We ran r2SCAN meta-GGA on monoclinic Au1 Cu1 Zn3 [P2_1/m] and found that its absorption cross section per particle volume (C_abs/V) for a small sphere immersed in water, 400 to 700 nm is 12 μm²/μm³ and its absorption cross section per particle volume (C_abs/V) for a small sphere immersed in water, 700 to 1350 nm is 3.4 μm²/μm³. We ran r2SCAN meta-GGA on CsC10 [Im-3] and found that its non-SOC r2SCAN band gap is 0.79 eV. We ran r2SCAN meta-GGA on Ba2CaBiO6 [Fm-3m] and found that its magnitude of m_s(O) with SOC is 0.17 Bohr magnetons and its total m_s (with SOC) is 1.00 μB per formula unit. We ran r2SCAN meta-GGA on trigonal Ca1 In2 Sr1 Zn2 [P-3m1] and found that its ΔE_f is -0.5 eV/atom. We ran r2SCAN meta-GGA on trigonal Cu1 Ni3 Si2 Sr2 [P3m1] and found that its unscreened Drude plasma energy is 5.19 eV, its minimum unscreened plasma energy over polarizations is 0.78 eV, its lowest plasmon energy ħω_pl is 12.54 eV, its plasmonic figure of merit −ε′/ε″ at 633 nm is 0.27, its solar absorptivity of the opaque material is 41 % and its T_vis of a 10 nm film is 41 %. We ran r2SCAN meta-GGA on rhombohedral O9 Os2 Sr3 [R-3m] and found that its minimum Os–O interatomic distance is 1.84 Å and its minimum Sr–O interatomic distance is 2.61 Å. We ran r2SCAN shifted to the HSE06 gap on trigonal Ba1 O6 Pd1 W1 [P312] and found that its ordinary-ray index of refraction at a wavelength of 589 nm is 2.44 and its index of refraction for c-polarized light (589 nm) is 2.16. When cubic Mn2 Se4 Zn1 [Fd-3m] is calculated with r2SCAN meta-GGA, the rigidity modulus is 18.5 GPa, the Young modulus is 51.0 GPa, the lateral contraction ratio ν is 0.38, the density ρ is 5.39 g cm⁻³, the incompressibility K is 68.4 GPa and the Ranganathan–Ostoja-Starzewski anisotropy index is 3.6.